Simulation summary

Sr$_{2}$LiAuIn$_{4}$ [Amm2, orthorhombic] / PBEsol / formation energy -0.5 eV atom⁻¹